Calculated properties

Compound, Symmetry, System, experiment, Functional, Result
SrMgO2, "P4/nmm, No. 129", on the lattice of BaMgO2, -, AM05, frequency of the lowest Γ-point optical mode (negative values denote imaginary frequencies) 23.07 1/cm; average ε∞ 3.668; directionally averaged long-wavelength refractive index 1.915; optical anisotropy Δn (ne − no) 0.065
ε-InSe, "P-6m2, No. 187", at 6 GPa, "InSe (γ, R3m) at ambient pressure: thermal conductivity 0.76 W/(m K) (along c)", rev-vdW-DF2, frequency of the lowest Γ-point optical mode (negative values denote imaginary frequencies) 27.79 1/cm; lattice thermal conductivity parallel to c (300 K) 4.547 W/(m K)